compound & space group & system & functional & calculated bandgap [eV] \\
\hline
MoO$_6$W & No. 99 & -2.4% uniaxial strain along [110] & DFT-PBEsol & 0.3 \\